Relaxed structures from a DFT study of interstitial O near the interface of amorphous SiO2 on monolayer MoS2

They can include metastable forms and reference structures, such as a clean host or a free molecule. Learned potentials proposed many of the starting structures, and made any amorphous part.

A periodic cell (H8Mo16O87S32Si41), relaxed in r2SCAN+rVV10:
184
Lattice="12.6898 0 0 0 10.9897 0 0 0 22.2049" pbc="T T T"
S 5.824 2.634 1.396
S 8.999 2.639 1.425
S 4.203 5.343 1.446
S 7.396 5.372 1.44
S 10.567 5.396 1.445
S 5.822 8.103 1.417
S 8.998 8.151 1.443
S 4.239 10.85 1.406
S 7.428 10.86 1.416
S 2.619 2.603 1.484
S 1.045 5.358 1.478
S 2.648 8.082 1.456
S 12.164 8.135 1.492
S 1.073 10.888 1.505
S 10.605 10.883 1.476
S 12.208 2.606 1.657
Mo 4.274 1.701 2.966
Mo 7.395 1.715 2.959
Mo 2.643 4.438 3.042
Mo 5.812 4.448 2.983
Mo 8.979 4.465 2.994
Mo 1.065 7.188 3.029
Mo 4.246 7.18 2.99
Mo 7.409 7.212 2.982
Mo 10.553 7.229 3.009
Mo 2.683 9.913 2.998
Mo 5.831 9.945 2.964
Mo 8.999 9.959 3.006
Mo 10.493 1.717 3.054
Mo 12.111 4.537 3.056
Mo 12.181 9.959 3.058
Mo 1.165 1.648 3.151
S 5.836 2.618 4.53
S 7.389 5.38 4.54
S 5.828 8.121 4.531
S 4.273 10.863 4.522
S 7.394 10.875 4.531
S 2.804 2.606 4.583
S 8.887 2.634 4.57
S 1.054 5.363 4.604
S 4.252 5.365 4.563
S 10.504 5.453 4.583
S 2.68 8.089 4.562
S 8.965 8.137 4.562
S 12.158 8.108 4.589
S 1.156 10.745 4.599
S 10.567 10.869 4.587
S 11.668 2.92 4.806
O 0.314 2.146 5.022
H 4.904 8.747 6.842
O 10.92 1.461 7.212
H 11.709 6.762 7.246
O 4.589 9.512 7.333
H 10.823 0.554 7.52
H 10.123 8.354 7.738
O 10.843 4.026 7.751
O 10.919 6.704 7.795
O 9.604 9.177 7.787
O 0.497 2.789 7.971
O 7.129 9.957 8.048
Si 11.557 2.627 8.125
Si 5.569 10.146 8.45
O 5.13 0.701 8.632
Si 10.727 5.344 8.686
Si 8.328 9.141 8.776
O 2.991 2.226 8.885
O 7.869 7.63 9.142
Si 1.439 2.406 9.246
O 9.235 5.406 9.29
Si 4.455 1.87 9.504
O 5.426 3.153 9.465
O 6.513 5.45 9.522
O 11.297 2.319 9.714
O 0.833 0.987 9.821
O 11.907 5.239 9.787
Si 7.917 6.185 9.835
O 5.433 9.402 9.875
O 8.668 9.851 10.187
Si 5.442 4.528 10.308
O 3.944 5.122 10.295
O 1.211 3.544 10.398
Si 12.056 1.134 10.525
O 1.569 6.136 10.479
O 11.12 10.806 10.456
Si 0.49 4.956 10.734
O 3.682 7.649 10.693
O 4.322 1.531 11.082
Si 3.066 6.226 11.071
Si 4.463 8.98 11.074
Si 9.623 10.745 11.094
O 9.028 1.274 11.171
O 3.357 10.131 11.348
O 8.002 6.144 11.454
O 5.782 4.388 11.895
O 10.457 6.034 12.028
Si 3.661 0.519 12.149
O 12.352 1.527 12.07
O 9.033 3.718 12.205
O 0.088 5.059 12.318
O 6.889 2.163 12.44
Si 8.514 2.192 12.405
Si 9.039 5.342 12.394
O 5.401 8.785 12.387
O 0.65 10.128 12.553
O 9.678 10.15 12.607
O 2.292 1.183 12.683
O 3.05 6.015 12.688
O 12.426 7.67 12.792
Si 0.767 0.717 12.934
Si 11.784 6.193 12.936
Si 5.968 3.322 13.089
O 4.698 0.12 13.337
Si 0.604 8.824 13.504
O 7.239 10.391 13.53
Si 5.723 9.865 13.558
O 4.561 2.813 13.723
O 2.124 8.274 13.722
O 8.986 1.399 13.761
Si 8.784 10.763 13.828
O 8.766 5.646 13.947
Si 2.697 6.792 14.065
O 6.786 3.926 14.362
O 0.409 0.928 14.486
O 11.313 6.043 14.483
O 1.518 6.065 14.935
O 12.67 9.332 14.928
O 4.06 6.894 14.951
O 5.499 9.14 14.974
Si 9.807 6.088 15.097
Si 3.961 2.879 15.234
O 2.732 3.893 15.245
O 9.264 10.146 15.224
O 9.239 7.526 15.565
Si 0.189 10.787 15.625
O 3.445 1.434 15.738
Si 4.755 8.026 15.872
Si 6.671 3.699 15.964
Si 1.721 4.872 16.021
O 5.098 3.436 16.259
O 9.818 5.028 16.316
Si 9.171 8.955 16.308
O 7.516 2.39 16.446
O 11.646 0.292 16.501
O 0.423 3.999 16.497
O 1.519 10.759 16.539
O 3.609 8.784 16.728
O 7.259 4.953 16.815
O 5.85 7.454 16.944
Si 2.581 0.898 16.997
O 7.795 9.185 17.158
O 10.463 8.973 17.262
O 2.363 5.492 17.383
Si 8.741 4.963 17.522
O 9.514 1.172 17.652
O 1.815 2.122 17.72
Si 11.077 0.889 17.883
Si 8.268 2.158 17.877
Si 0.526 3.109 17.877
O 3.572 0.159 18.034
Si 6.598 8.46 18.002
Si 3.792 9.546 18.149
O 11.894 2.252 18.223
O 8.851 3.597 18.378
O 9.058 6.235 18.438
O 5.377 9.4 18.569
O 12.596 8.553 18.75
Si 11.083 9.138 18.744
H 6.689 0.861 18.834
O 7.248 1.622 19.009
Si 2.029 5.303 18.977
O 11.197 10.741 19.043
O 0.879 4.142 19.073
O 2.66 8.938 19.123
O 7.321 7.866 19.322
H 3.847 4.13 19.552
O 1.477 6.663 19.619
Si 1.258 8.261 19.614
Si 8.81 7.274 19.653
O 10.024 8.362 19.714
O 3.365 4.919 19.804
O 8.823 6.543 21.084
O 0.917 8.854 21.075
H 8.082 5.986 21.344
H 1.631 8.847 21.724

A periodic cell (H8Mo16O87S32Si41), relaxed in r2SCAN+rVV10:
184
Lattice="12.6898 0 0 0 10.9897 0 0 0 22.2049" pbc="T T T"
S 7.164 0.009 1.488
S 10.352 0.038 1.502
S 5.589 2.757 1.494
S 8.781 2.762 1.489
S 7.167 5.516 1.485
S 10.361 5.535 1.516
S 5.549 8.238 1.528
S 8.761 8.277 1.504
S 11.921 8.278 1.546
S 3.986 10.985 1.521
S 0.843 0.05 1.563
S 2.427 2.805 1.593
S 11.963 2.803 1.558
S 3.964 5.49 1.588
S 2.398 8.245 1.61
S 0.873 5.51 1.766
Mo 7.186 1.845 3.042
Mo 8.75 4.603 3.038
Mo 7.176 7.346 3.049
Mo 4.033 1.817 3.076
Mo 0.846 1.869 3.138
Mo 10.353 1.861 3.072
Mo 5.622 4.588 3.065
Mo 4.002 7.324 3.139
Mo 10.323 7.365 3.082
Mo 2.421 10.097 3.121
Mo 5.589 10.086 3.066
Mo 8.751 10.103 3.051
Mo 11.911 10.126 3.084
Mo 11.85 4.619 3.15
Mo 0.767 7.426 3.179
Mo 2.511 4.547 3.261
S 4.035 0.007 4.643
S 7.177 0.026 4.611
S 10.307 0.036 4.614
S 5.63 2.747 4.618
S 8.754 2.77 4.606
S 7.195 5.516 4.607
S 10.227 5.53 4.649
S 5.623 8.26 4.628
S 8.731 8.281 4.619
S 0.817 0.025 4.671
S 2.507 2.644 4.689
S 11.921 2.781 4.659
S 4.16 5.498 4.686
S 2.417 8.269 4.703
S 11.844 8.362 4.68
S 0.323 5.801 4.945
O 1.664 5.037 5.17
H 4.84 8.709 6.91
O 11.109 1.348 7.15
H 11.709 6.598 7.088
O 4.612 9.521 7.374
H 10.797 0.52 7.532
O 10.968 3.951 7.673
H 10.25 8.341 7.714
O 11.017 6.625 7.764
O 9.709 9.149 7.757
O 0.624 2.715 7.916
O 7.203 9.854 8.007
Si 11.683 2.551 8.056
Si 5.662 10.086 8.464
Si 10.826 5.255 8.635
O 5.282 0.65 8.684
Si 8.427 9.076 8.739
O 3.098 2.137 8.857
O 8.023 7.553 9.104
Si 1.545 2.33 9.207
O 9.334 5.294 9.249
O 5.509 3.126 9.432
Si 4.561 1.829 9.502
O 6.615 5.408 9.483
O 11.391 2.246 9.641
O 0.923 0.915 9.777
O 11.99 5.136 9.752
Si 8.037 6.107 9.796
O 5.548 9.309 9.875
O 8.737 9.81 10.144
Si 5.535 4.501 10.273
O 4.047 5.118 10.25
O 1.311 3.469 10.357
O 1.647 6.065 10.438
O 11.195 10.745 10.422
Si 12.141 1.067 10.471
Si 0.579 4.876 10.697
O 3.708 7.638 10.682
Si 3.139 6.189 11.035
O 9.113 1.224 11.14
O 4.411 1.538 11.089
Si 4.537 8.94 11.062
Si 9.698 10.691 11.06
O 3.465 10.13 11.295
O 8.112 6.072 11.415
O 5.867 4.354 11.861
O 12.432 1.472 12.014
O 10.56 5.977 11.997
Si 3.748 0.501 12.131
O 9.142 3.658 12.187
O 0.182 4.988 12.284
O 6.978 2.129 12.409
Si 8.603 2.139 12.378
Si 9.146 5.283 12.367
O 5.445 8.734 12.395
O 0.74 10.076 12.512
O 9.736 10.089 12.571
O 2.366 1.143 12.661
O 3.13 5.963 12.651
O 12.533 7.606 12.75
Si 0.841 0.667 12.891
Si 11.888 6.131 12.904
Si 6.057 3.29 13.056
O 4.774 0.087 13.322
Si 0.695 8.771 13.462
O 7.303 10.327 13.526
Si 5.779 9.821 13.557
O 9.061 1.337 13.732
O 4.654 2.778 13.696
O 2.217 8.228 13.689
Si 8.853 10.703 13.8
O 8.871 5.593 13.919
Si 2.781 6.741 14.027
O 6.875 3.901 14.327
O 0.458 0.876 14.438
O 11.412 5.995 14.452
O 1.597 6.012 14.892
O 4.139 6.838 14.919
O 0.06 9.276 14.883
O 5.532 9.115 14.979
Si 9.907 6.042 15.071
Si 4.057 2.844 15.208
O 2.814 3.842 15.211
O 9.348 10.094 15.194
O 9.328 7.478 15.536
Si 0.274 10.73 15.579
O 3.559 1.396 15.718
Si 6.764 3.672 15.928
Si 4.813 7.968 15.859
Si 1.799 4.822 15.98
O 5.189 3.42 16.228
O 9.922 4.998 16.304
Si 9.246 8.905 16.28
O 7.601 2.354 16.399
O 11.75 0.222 16.485
O 0.504 3.946 16.457
O 1.627 10.703 16.458
O 3.657 8.686 16.738
O 7.362 4.917 16.787
O 5.924 7.397 16.913
Si 2.672 0.842 16.951
O 7.862 9.134 17.118
O 10.529 8.925 17.246
O 2.442 5.445 17.339
Si 8.839 4.917 17.505
O 9.601 1.12 17.59
O 1.887 2.054 17.673
Si 11.159 0.837 17.849
Si 8.356 2.106 17.826
Si 0.609 3.052 17.835
O 3.645 0.093 17.998
Si 6.668 8.407 17.968
Si 3.852 9.48 18.141
O 11.972 2.204 18.186
O 8.944 3.537 18.34
O 9.149 6.167 18.454
O 5.443 9.337 18.544
O 12.67 8.518 18.725
Si 11.154 9.094 18.725
H 6.767 0.809 18.767
Si 2.111 5.254 18.933
O 7.335 1.561 18.953
O 0.971 4.083 19.031
O 11.261 10.7 19.022
O 2.719 8.906 19.137
O 7.399 7.817 19.285
H 3.953 4.109 19.486
O 1.548 6.609 19.574
Si 8.883 7.232 19.644
Si 1.318 8.205 19.605
O 10.101 8.316 19.699
O 3.453 4.882 19.756
O 8.859 6.544 21.098
O 0.939 8.748 21.075
H 8.08 6.049 21.371
H 1.598 8.661 21.776

A periodic cell (H8Mo16O87S32Si41, charge -1, net moment 1 μB), relaxed in HSE06+D3(BJ):
184
Lattice="12.6898 0 0 0 10.9897 0 0 0 22.2049" pbc="T T T"
S 0.563 0.216 1.538
S 3.735 0.224 1.538
S 6.902 0.2 1.532
S 10.073 0.189 1.525
S 8.475 2.942 1.528
S 2.144 2.959 1.535
S 5.313 2.964 1.541
S 11.658 2.969 1.546
S 0.613 5.736 1.507
S 3.75 5.71 1.531
S 6.892 5.696 1.522
S 8.501 8.444 1.529
S 5.329 8.454 1.534
S 11.651 8.45 1.528
S 10.092 5.675 1.57
S 2.183 8.475 1.562
Mo 0.564 2.045 3.07
Mo 6.897 2.03 3.069
Mo 10.04 2.014 3.059
Mo 3.729 2.05 3.074
Mo 2.171 4.799 3.074
Mo 5.323 4.801 3.078
Mo 8.438 4.759 3.069
Mo 11.758 4.836 3.083
Mo 3.747 7.534 3.074
Mo 6.919 7.52 3.058
Mo 10.081 7.534 3.073
Mo 0.573 7.562 3.059
Mo 2.158 10.303 3.081
Mo 5.319 10.291 3.071
Mo 8.487 10.265 3.069
Mo 11.666 10.276 3.065
S 0.557 0.219 4.609
S 3.739 0.228 4.612
S 6.903 0.201 4.608
S 10.071 0.189 4.589
S 8.481 2.938 4.605
S 2.144 2.961 4.614
S 5.318 2.958 4.611
S 11.65 2.96 4.584
S 0.589 5.749 4.571
S 3.744 5.711 4.62
S 6.903 5.706 4.62
S 10.069 5.678 4.591
S 5.341 8.442 4.58
S 8.492 8.434 4.602
S 2.159 8.466 4.611
S 11.666 8.453 4.606
O 0.613 5.841 6.053
H 10.925 1.133 6.461
H 4.853 8.945 6.68
H 11.959 6.461 7.102
O 4.611 9.6 7.342
O 11.15 1.217 7.389
H 10.247 8.095 7.635
O 9.651 8.862 7.606
O 11.021 3.895 7.735
O 11.216 6.556 7.732
O 0.703 2.658 7.933
O 7.221 9.755 7.958
Si 11.76 2.511 8.099
Si 5.701 10.049 8.431
Si 10.947 5.24 8.635
Si 8.463 8.985 8.669
O 5.405 0.614 8.754
O 3.19 2.083 8.872
Si 1.633 2.276 9.211
O 8.007 7.537 9.234
O 9.459 5.353 9.256
Si 4.644 1.784 9.535
O 5.585 3.081 9.483
O 6.748 5.309 9.538
O 11.525 2.222 9.697
O 1.034 0.863 9.797
O 12.088 5.098 9.776
Si 8.135 6.072 9.846
O 5.544 9.219 9.805
O 8.866 9.831 9.982
Si 5.643 4.446 10.328
O 4.178 5.103 10.3
O 1.415 3.421 10.358
Si 12.252 1.014 10.484
O 1.754 6.001 10.459
O 11.305 10.702 10.458
Si 0.677 4.82 10.7
O 3.761 7.596 10.793
Si 9.774 10.653 10.986
O 9.185 1.18 11.115
O 4.476 1.504 11.123
Si 3.228 6.129 11.084
Si 4.617 8.902 11.059
O 3.558 10.093 11.32
O 8.221 5.991 11.465
O 5.957 4.288 11.918
O 12.551 1.397 12.034
O 10.665 5.918 12.028
Si 3.837 0.456 12.159
O 9.27 3.589 12.212
O 0.286 4.931 12.29
O 5.594 8.737 12.345
Si 8.72 2.075 12.377
Si 9.264 5.209 12.4
O 7.1 2.086 12.46
O 9.736 9.993 12.476
O 0.868 10 12.557
O 2.464 1.078 12.72
O 3.192 5.858 12.691
O 12.627 7.546 12.781
Si 0.94 0.595 12.919
Si 11.997 6.066 12.918
Si 6.178 3.238 13.115
O 4.865 0.04 13.342
Si 0.802 8.694 13.498
Si 5.873 9.779 13.553
O 7.386 10.298 13.588
O 9.206 1.246 13.701
O 2.303 8.119 13.74
O 4.79 2.721 13.776
Si 8.955 10.621 13.757
O 9.007 5.503 13.957
Si 2.87 6.635 14.068
O 7.002 3.851 14.377
O 0.53 0.804 14.456
O 11.539 5.919 14.469
O 4.249 6.738 14.92
O 5.592 9.029 14.94
O 0.175 9.206 14.915
O 1.721 5.91 14.974
Si 10.043 5.965 15.099
O 9.503 9.989 15.121
Si 4.214 2.785 15.293
O 2.957 3.761 15.312
O 9.464 7.398 15.555
Si 0.408 10.659 15.598
O 3.743 1.339 15.819
Si 4.918 7.88 15.839
Si 6.913 3.617 15.977
Si 1.937 4.736 16.071
Si 9.349 8.847 16.247
O 5.347 3.376 16.29
O 10.078 4.935 16.338
O 7.735 2.285 16.43
O 1.794 10.634 16.414
O 0.648 3.853 16.544
O 11.924 0.141 16.552
O 3.768 8.58 16.733
O 7.534 4.845 16.835
O 6.052 7.32 16.865
Si 2.811 0.75 16.997
O 7.936 9.093 17.024
O 10.584 8.897 17.263
O 2.562 5.367 17.431
Si 9.009 4.829 17.549
O 9.751 1.04 17.587
O 1.994 1.926 17.731
Si 8.508 2.018 17.841
Si 11.297 0.753 17.895
Si 0.747 2.949 17.913
Si 6.793 8.336 17.913
O 3.741 10.948 18.046
Si 3.957 9.346 18.148
O 12.101 2.116 18.256
O 9.122 3.436 18.35
O 9.334 6.047 18.525
O 5.549 9.21 18.531
O 0.083 8.436 18.638
H 6.783 0.873 18.74
Si 11.259 9.016 18.721
O 7.515 1.443 18.971
Si 2.206 5.182 19.013
O 1.11 3.973 19.111
O 2.822 8.742 19.123
O 11.375 10.61 19.059
O 7.57 7.76 19.194
O 1.55 6.517 19.621
Si 1.379 8.123 19.578
Si 9.005 7.153 19.658
O 10.249 8.212 19.711
O 3.585 4.819 19.765
H 3.641 4.908 20.717
O 0.95 8.747 20.991
O 8.74 6.508 21.093
H 9.45 6.249 21.691
H 1.538 8.687 21.753

A periodic cell (H8Mo16O87S32Si41, charge +1, net moment 1 μB), relaxed in HSE06+D3(BJ):
184
Lattice="12.6898 0 0 0 10.9897 0 0 0 22.2049" pbc="T T T"
S 0.756 0.188 1.617
S 3.918 0.195 1.624
S 7.076 0.189 1.614
S 10.261 0.181 1.595
S 2.34 2.928 1.612
S 5.499 2.935 1.626
S 8.673 2.925 1.61
S 11.855 2.913 1.591
S 0.757 5.686 1.631
S 3.933 5.687 1.617
S 7.081 5.664 1.614
S 10.25 5.678 1.591
S 2.37 8.449 1.636
S 5.5 8.431 1.615
S 8.675 8.426 1.596
S 11.835 8.441 1.589
Mo 0.749 2.023 3.146
Mo 10.267 2.008 3.135
Mo 2.361 4.754 3.149
Mo 8.679 4.759 3.138
Mo 11.819 4.751 3.117
Mo 7.097 7.506 3.129
Mo 10.261 7.507 3.126
Mo 0.742 7.556 3.123
Mo 8.67 10.252 3.129
Mo 11.844 10.259 3.135
Mo 3.915 2.021 3.159
Mo 7.091 2.015 3.151
Mo 5.503 4.765 3.159
Mo 3.929 7.51 3.162
Mo 2.34 10.273 3.164
Mo 5.5 10.263 3.156
S 10.248 0.171 4.647
S 0.729 5.703 4.58
S 0.736 0.195 4.682
S 3.922 0.197 4.696
S 7.096 0.181 4.678
S 2.329 2.936 4.696
S 5.508 2.931 4.692
S 8.687 2.927 4.676
S 11.848 2.942 4.652
S 3.922 5.678 4.702
S 7.101 5.681 4.677
S 10.261 5.675 4.663
S 2.328 8.434 4.688
S 5.527 8.42 4.67
S 8.677 8.418 4.655
S 11.842 8.431 4.668
O 0.697 5.756 6.05
O 11.175 1.351 7.09
H 11.957 6.552 7.218
H 4.324 8.559 7.421
O 4.536 9.491 7.36
H 10.83 0.553 7.495
O 9.632 8.988 7.644
O 10.987 3.926 7.666
O 11.147 6.59 7.745
H 10.217 8.213 7.686
O 0.661 2.694 7.889
O 7.153 9.758 7.927
Si 11.725 2.542 8.038
Si 5.633 10.04 8.425
O 5.317 0.62 8.612
Si 10.884 5.24 8.623
Si 8.388 9.009 8.679
O 3.122 2.084 8.819
Si 1.572 2.283 9.181
O 9.383 5.325 9.198
O 7.981 7.522 9.152
O 5.529 3.069 9.416
Si 4.584 1.774 9.466
O 6.676 5.316 9.478
O 11.42 2.187 9.6
O 0.94 0.863 9.716
O 12.03 5.077 9.744
Si 8.07 6.061 9.803
O 5.521 9.258 9.822
O 8.748 9.837 10.009
O 4.106 5.078 10.228
O 1.338 3.408 10.336
Si 5.578 4.435 10.269
Si 12.168 1.007 10.428
O 1.697 5.993 10.409
O 11.204 10.701 10.374
Si 0.62 4.82 10.685
O 3.738 7.578 10.664
O 4.43 1.446 11.038
Si 3.18 6.127 11.018
Si 4.553 8.886 11.045
Si 9.696 10.659 10.989
O 9.129 1.191 11.099
O 3.474 10.058 11.285
O 8.161 5.993 11.415
O 5.892 4.285 11.854
O 12.469 1.398 11.966
O 10.601 5.91 11.993
Si 3.765 0.436 12.101
O 9.197 3.596 12.187
O 0.226 4.941 12.265
O 5.499 8.703 12.346
O 7.028 2.091 12.424
Si 8.647 2.084 12.362
Si 9.196 5.215 12.373
O 0.776 10.009 12.492
O 9.696 10.009 12.475
O 2.389 1.082 12.628
O 3.164 5.898 12.627
O 12.549 7.552 12.74
Si 0.867 0.601 12.859
Si 11.926 6.072 12.896
Si 6.104 3.248 13.067
O 4.795 0.035 13.286
Si 0.725 8.707 13.444
Si 5.799 9.776 13.529
O 7.318 10.28 13.536
O 9.121 1.252 13.687
O 4.712 2.727 13.712
O 2.235 8.145 13.668
Si 8.879 10.627 13.746
O 8.93 5.519 13.924
Si 2.805 6.665 14.004
O 6.911 3.88 14.328
O 0.468 0.819 14.396
O 11.46 5.926 14.443
O 1.637 5.924 14.871
O 4.163 6.77 14.889
O 5.515 9.06 14.934
O 0.105 9.222 14.862
Si 9.963 5.979 15.072
O 9.413 10.005 15.119
Si 4.125 2.797 15.225
O 2.866 3.77 15.226
O 9.382 7.412 15.526
Si 0.328 10.678 15.542
O 3.656 1.35 15.751
Si 4.829 7.904 15.819
Si 6.818 3.641 15.927
Si 1.84 4.75 15.969
O 5.248 3.396 16.237
Si 9.283 8.851 16.233
O 9.984 4.965 16.327
O 7.647 2.312 16.375
O 1.701 10.658 16.381
O 11.829 0.152 16.486
O 0.554 3.869 16.454
O 3.679 8.6 16.719
O 7.43 4.865 16.803
Si 2.727 0.776 16.937
O 5.96 7.343 16.852
O 7.884 9.09 17.041
O 10.537 8.882 17.236
O 2.466 5.391 17.326
O 9.66 1.062 17.534
Si 8.903 4.847 17.521
O 1.925 1.969 17.666
Si 11.21 0.778 17.826
Si 8.413 2.036 17.785
Si 0.659 2.976 17.826
Si 6.703 8.356 17.896
O 3.661 0.001 17.999
Si 3.88 9.392 18.115
O 12.02 2.137 18.183
O 9.003 3.452 18.326
O 9.206 6.047 18.537
O 5.473 9.257 18.505
H 6.788 0.763 18.678
O 12.687 8.462 18.724
Si 11.174 9.046 18.704
O 7.402 1.461 18.909
Si 2.136 5.198 18.912
O 1.027 4.004 19.025
O 11.284 10.646 19.008
O 2.753 8.809 19.12
O 7.449 7.765 19.202
H 4.084 4.212 19.345
O 1.536 6.533 19.562
Si 8.912 7.192 19.632
Si 1.339 8.132 19.578
O 3.491 4.856 19.732
O 10.134 8.264 19.691
O 8.804 6.603 21.136
O 0.999 8.673 21.066
H 8.045 6.048 21.314
H 1.74 8.735 21.672
